Calculated properties

SiO2/Si(001) structure after nitridation, Si atom (bonded to 4 O at 1.60 to 1.61 Å; 4.0 Å into the amorphous SiO2 from the interface) in a stack
functional: PBEsol ΔSCF on HSE06 geometries
remark: atoms' shifts narrowly missed their lab check; one small model of the interface; the frozen core made Si's shifts 12% too large in test molecules; includes this model's interface dipole
Si 2p core-level shift with respect to the mean binding energy in the silicon interior: 3.51 eV
initial-state ΔBE(Si 2p) vs. mean line in the Si interior: 1.28 eV
ΔBE(Si 2p) from final-state screening (vs. silicon interior average): 2.23 eV